First-principles data

When a C vacancy (charge +2; 0.8 Å into the 4H-SiC from the interface; nearest its centre are O at 0.3 Å, Si at 1.7 Å and Si at 1.9 Å) in a stack of 4H-SiC(11$\bar{2}$0) with an overlayer of SiO$_{2}$ is calculated with PBEsol on HSE06 geometries (remark: atoms' shifts narrowly missed their lab check; one small model of the interface; atoms move off their sites), the initial-state shift in the 1s binding energy of one carbon atom caused by the defect centered 3.2 Å away is 0.97 eV, the initial-state shift in the 2p binding energy of one silicon atom caused by the defect centered 3.2 Å away is 0.97 eV and the initial-state shift in the 2p binding energy of one silicon atom caused by the defect centered 3.3 Å away is 1.28 eV.